Simulation summary

Crystal & Symmetry & Case & Method & Calculated E_g^dir [eV] \\
\hline
ScGaAl2N4 (scandium gallium aluminum nitride) & Cmmm & external pressure of 8 GPa & HSEsol & 3.495 \\